Simulation summary

ilmenite-type manganese metastannate in R-3, rhombohedral, face: (0 1 2) | r2SCAN+U | Gibbs free energy of OH adsorption 0.99 eV
Sc2Zr in C2/m, monoclinic | r2SCAN+rVV10 (remark: the magnetic order is undecided) | magnetization M 0.20 Bohr magnetons per atom
V32N3 in P2/m, monoclinic, (010) face | DFT (r2SCAN) | E_surf 2.92 J/m²
LaMoO5 in P21/c | DFT (r2SCAN) | bulk elastic modulus 47 GPa